Calculated properties

Compound & Case & Method & Average bond distance between Ti and the carboxyl O of the ligand [Å] & Average Ti–N(amine) bond length [Å] & Mean Ti=O distance [Å] & d$_{avg}$(Ti–OH) [Å] & Number of H-bonds donated to outer-shell waters & Number of solute–outer water hydrogen bonds with the solute as acceptor \\
\hline
[TiO(C$_2$H$_4$NO$_2$)$_2$(OH)$_2$]²⁻ dissolved in water & octahedral, singlet, ligand bound by 2 amine N and 1 carboxyl O; ligand, in any protonation state: glycinate & B3LYP-D4/C-PCM with 12 explicit outer waters & 2.096 & 2.339 & 1.699 & 1.933 & 1 & 11 \\